First-principles data

crystal  space group  case  theory  remark  result  expt.
SrFe2SnO6  P4/mmm, #123  -  MACE-MPA-0 (machine-learned potential)  -  Voigt–Reuss–Hill shear modulus 67.46 GPa; modulus of elasticity (Hill average) 178.0 GPa; C11 230.4 GPa; C12 137.9 GPa; C13 123.0 GPa; C33 245.0 GPa  -
Hf3Ag3Sn2  P4mm, #99  -  PET-OMat-S (machine-learned potential)  -  Voigt–Reuss–Hill shear modulus 36.51 GPa; modulus of elasticity (Hill average) 97.10 GPa; C11 137.8 GPa; C12 67.97 GPa; C13 80.55 GPa; C33 121.8 GPa  -
Cu2AlGaO4  P-3m1  -  PBE  -  Voigt–Reuss–Hill shear modulus 67.84 GPa; modulus of elasticity (Hill average) 178.2 GPa; C11 250.5 GPa; C12 77.42 GPa; C13 88.43 GPa  -
Pb3Sc2O5F2  I4/mmm  -  SevenNet-l3i5 (machine-learned potential)  -  Voigt–Reuss–Hill shear modulus 28.93 GPa; modulus of elasticity (Hill average) 76.84 GPa; C11 167.5 GPa; C12 62.04 GPa; C13 41.72 GPa; C33 86.89 GPa  -
SnGe3Si8  P3m1, #156  -  GFN1-xTB (tight binding)  -  Voigt–Reuss–Hill shear modulus 34.51 GPa; modulus of elasticity (Hill average) 90.14 GPa; C11 128.9 GPa; C12 55.86 GPa; C13 44.14 GPa; C33 150.5 GPa  -
CrNbS2O10  P4, #75  -  SevenNet-0 (machine-learned potential)  -  Voigt–Reuss–Hill shear modulus 45.93 GPa; modulus of elasticity (Hill average) 99.86 GPa; C11 171.9 GPa; C12 -22.50 GPa; C13 5.91 GPa; C33 64.60 GPa  -
HfZr2SiO8  I-42m  -  PET-OMat-S (machine-learned potential)  -  Voigt–Reuss–Hill shear modulus 48.30 GPa; modulus of elasticity (Hill average) 134.7 GPa; C11 334.9 GPa; C12 221.3 GPa; C13 123.7 GPa; C33 323.1 GPa  -
GeSSe  P3m1, #156  -  PET-OMat-S+D3(BJ) (machine-learned potential)  -  Voigt–Reuss–Hill shear modulus 16.97 GPa; modulus of elasticity (Hill average) 44.09 GPa; C11 113.0 GPa; C12 44.49 GPa; C13 17.60 GPa; C33 28.90 GPa  -
Sn2PtS6  P-3m1, #164  -  PBE+D3(BJ)  -  Voigt–Reuss–Hill shear modulus 26.94 GPa; modulus of elasticity (Hill average) 66.60 GPa; C11 151.9 GPa; C12 42.19 GPa; C13 19.95 GPa  -
MnCuSb  F-43m  -  CHGNet 0.3.0 (machine-learned potential)  not the ground state  Voigt–Reuss–Hill shear modulus 11.05 GPa; modulus of elasticity (Hill average) 31.91 GPa; C11 109.0 GPa; C12 87.53 GPa; C44 11.27 GPa; VRH Poisson's ratio 0.444  -
Al3V3N8  Pm, #6  -  SevenNet-l3i5 (machine-learned potential)  -  Voigt–Reuss–Hill shear modulus 38.99 GPa; modulus of elasticity (Hill average) 104.2 GPa; VRH Poisson's ratio 0.336; polycrystalline P-wave velocity 6.893 km s⁻¹; polycrystalline transverse sound velocity 3.428 km s⁻¹; Debye temperature from elastic wave velocities 495.3 K  -
cubic indium nitride  -  -  PBEsol  -  Voigt–Reuss–Hill shear modulus 52.86 GPa; modulus of elasticity (Hill average) 140.4 GPa; C11 173.2 GPa; C12 117.3 GPa; C44 80.87 GPa; VRH Poisson's ratio 0.328  -
Hg2SSe  Cm  -  SevenNet-0 (machine-learned potential)  -  Voigt–Reuss–Hill shear modulus 10.55 GPa; modulus of elasticity (Hill average) 29.32 GPa; VRH Poisson's ratio 0.390; polycrystalline P-wave velocity 2.824 km s⁻¹; polycrystalline transverse sound velocity 1.198 km s⁻¹; Debye temperature from elastic wave velocities 131.3 K  -
CdHgZnTe3  Cm, #8  -  PET-OMAD-S (machine-learned potential)  -  Voigt–Reuss–Hill shear modulus 15.46 GPa; modulus of elasticity (Hill average) 41.41 GPa; VRH Poisson's ratio 0.339; polycrystalline P-wave velocity 3.112 km s⁻¹; polycrystalline transverse sound velocity 1.536 km s⁻¹; Debye temperature from elastic wave velocities 161.4 K  -
niobium monocarbide  Fm-3m, #225  lattice parameters set to VC values  MACE-MPA-0 (machine-learned potential)  -  Voigt–Reuss–Hill shear modulus 298.5 GPa; modulus of elasticity (Hill average) 781.2 GPa; C11 1418 GPa; C12 310.5 GPa; C44 192.3 GPa; VRH Poisson's ratio 0.308  unstrained NbC (B1, Fm-3m): shear modulus 188 GPa (300 K); unstrained NbC (cubic, Fm-3m): Young's modulus 500 GPa (300 to 700 K), Poisson's ratio 0.22 (293 K)
CdMnS2  Cm, #8  -  PET-OMat-S+D3(BJ) (machine-learned potential)  -  Voigt–Reuss–Hill shear modulus 14.31 GPa; modulus of elasticity (Hill average) 39.79 GPa  -
Sb4S3Te3  R3m, #160  -  MACE-MPA-0+D3(BJ) (machine-learned potential)  -  Voigt–Reuss–Hill shear modulus 18.90 GPa; modulus of elasticity (Hill average) 48.30 GPa; C11 73.41 GPa; C12 24.13 GPa; C13 25.76 GPa; C33 40.94 GPa  -
HfZrZn6  I4mm, #107  -  PET-OMat-S (machine-learned potential)  -  Voigt–Reuss–Hill shear modulus 44.30 GPa; modulus of elasticity (Hill average) 114.7 GPa; C11 153.3 GPa; C12 48.91 GPa; C13 79.96 GPa; C33 113.5 GPa  -
LiW2O6  Fm-3m, #225  -  PET-OMAD-S (machine-learned potential)  -  Voigt–Reuss–Hill shear modulus 114.6 GPa; modulus of elasticity (Hill average) 294.7 GPa; C11 563.8 GPa; C12 62.39 GPa; C44 63.64 GPa; VRH Poisson's ratio 0.286  -
Zr3GeO8  P2/m, #10  lattice parameters set to Sn3GeO8 values  MACE-MPA-0 (machine-learned potential)  -  Voigt–Reuss–Hill shear modulus 83.37 GPa; modulus of elasticity (Hill average) 223.6 GPa; VRH Poisson's ratio 0.341; polycrystalline P-wave velocity 7.892 km s⁻¹; polycrystalline transverse sound velocity 3.877 km s⁻¹; Debye temperature from elastic wave velocities 568.8 K  -
Pb3SSe2  P-3m1, #164  -  PET-MAD-S 1.6 (machine-learned potential)  -  Voigt–Reuss–Hill shear modulus 23.85 GPa; modulus of elasticity (Hill average) 61.80 GPa; C11 81.08 GPa; C12 29.15 GPa; C13 41.01 GPa; C33 68.25 GPa  -
HgTe  P3221  -  r2SCAN  -  Voigt–Reuss–Hill shear modulus 9.93 GPa; modulus of elasticity (Hill average) 24.15 GPa; C11 25.74 GPa; C12 3.20 GPa; C13 9.42 GPa; C33 36.49 GPa  HgTe (F-43m): shear modulus 14.6 GPa (290 K, Hill average from single-crystal stiffnesses), Young's modulus 39.4 GPa (290 K, Hill average from single-crystal stiffnesses)
Fe3Co2Ni7  P-4m2, #115  -  MEAM (force field)  -  Voigt–Reuss–Hill shear modulus 90.88 GPa; modulus of elasticity (Hill average) 235.6 GPa; C11 283.8 GPa; C12 144.9 GPa; C13 148.2 GPa; C33 284.9 GPa  -
zinc-blende beryllium selenide  F-43m, #216  -  GFN1-xTB (tight binding)  -  Voigt–Reuss–Hill shear modulus 69.38 GPa; modulus of elasticity (Hill average) 164.7 GPa; C11 153.0 GPa; C12 55.19 GPa; C44 87.70 GPa; VRH Poisson's ratio 0.187  -